First-principles data

crystal; symmetry; system; method; result
Ga4NAs2P; R3m, rhombohedral; -; GGA-PBEsol; lowest optical phonon frequency at Γ (imaginary shown as negative) 50.14 cm⁻¹
Ga3B4P7; I-4m2, tetragonal; -2% biaxial strain in the (100) plane; MACE-MPA-0 (machine-learned potential); lowest optical phonon frequency at Γ (imaginary shown as negative) 69.11 cm⁻¹
Sn3TiS6Te2; P3m1, trigonal; -4.5% uniaxial strain along [11-20]; rVV10; lowest optical phonon frequency at Γ (imaginary shown as negative) 12.27 cm⁻¹
Zr2Mg3; R-3m, rhombohedral; +3% biaxial strain in the (0001) plane, other dimensions held; HSE; lowest optical phonon frequency at Γ (imaginary shown as negative) 64.03 cm⁻¹
LiNa2BiCl6; R3; -; r²SCAN; "lowest optical phonon frequency at Γ (imaginary shown as negative) 74.07 cm⁻¹; mean high-frequency relative permittivity 3.089; static refractive index n(0) averaged over directions 1.758; optical birefringence (extraordinary minus ordinary) 0.001"
CSbO3; R-3m, rhombohedral; -; HSE06+D3; lowest optical phonon frequency at Γ (imaginary shown as negative) -168.4 cm⁻¹
ordered Ge0.625Sn0.375; R3m, rhombohedral; -; MACE-MPA-0 (machine-learned potential); lowest optical phonon frequency at Γ (imaginary shown as negative) 32.83 cm⁻¹
ordered Ga0.6Al0.4P0.4Sb0.6; R3m, rhombohedral; +2.25% shear strain between [11-20] and [1-100]; GGA-PBEsol; lowest optical phonon frequency at Γ (imaginary shown as negative) 34.48 cm⁻¹
ordered MgS0.25Se0.75; Pm-3m, cubic; -; GGA-PBEsol; lowest optical phonon frequency at Γ (imaginary shown as negative) 80.30 cm⁻¹
InGeSb; P213, cubic; on the lattice of AuGeSb; HSE; lowest optical phonon frequency at Γ (imaginary shown as negative) -45.71 cm⁻¹
Al2Ca2Se5; P-3m1, trigonal; -; HSE06+D3; lowest optical phonon frequency at Γ (imaginary shown as negative) 35.13 cm⁻¹
Y2SiS; P4/mmm, tetragonal; -; DFT-LDA; lowest optical phonon frequency at Γ (imaginary shown as negative) 112.6 cm⁻¹
ordered In0.8Ga0.2Sb0.6As0.4; R3m, rhombohedral; -; GGA-PBEsol; lowest optical phonon frequency at Γ (imaginary shown as negative) 25.98 cm⁻¹
BaGeAs; P-6m2, hexagonal; -; GGA-PBEsol; "lowest optical phonon frequency at Γ (imaginary shown as negative) 89.57 cm⁻¹; phonon resistivity ρ_ph perpendicular to c at T = 300 K 43.66 μΩ cm; c-axis electron-phonon resistivity at 300 K 69.07 μΩ cm; e-ph coupling constant 0.916; electronic mean free path at T = 300 K 3.715 nm"
RbCsTe; P4/nmm, tetragonal; -; PBEsol+D3(BJ)-ATM; "lowest optical phonon frequency at Γ (imaginary shown as negative) 40.03 cm⁻¹; mean high-frequency relative permittivity 3.673; static refractive index n(0) averaged over directions 1.916; optical birefringence (extraordinary minus ordinary) 0.004"
CuCaF6; R-3, rhombohedral; -; r²SCAN; lowest optical phonon frequency at Γ (imaginary shown as negative) -360.8 cm⁻¹